DFT results

W<sub>4</sub>Ta<sub>5</sub> (I4/mmm); Eliashberg theory (on r2SCAN's linear response, with PBEsol's spin-orbit correction); electron–phonon coupling constant times mean square phonon energy (r2SCAN, including any spin–orbit correction): 126 meV²; logarithmically averaged phonon energy ħω_log: 15.8 meV
BaLaPd2As2 (P-3m1); r2SCAN; electron–phonon coupling constant times mean square phonon energy (r2SCAN, including any spin–orbit correction): 60 meV²; α²F-weighted log-average phonon energy from r2SCAN, including any correction for SOC: 11.8 meV; depairing current density J<sub>d</sub> of the defect-free crystal: 0.00 MA/cm²